Simulation summary

H interstitial in amorphous In-Ga-Sn-O (In:Ga:Sn = 4:1:1) | HISS (remark: a learned potential made the glass; not checked against measurements; some of its traps are shallow in r2SCAN, and may ionise in a larger cell) | std. dev. across sites of the relative energy of OH with two neighboring trapped electrons vs. the hydride (charge -1) 0.56 eV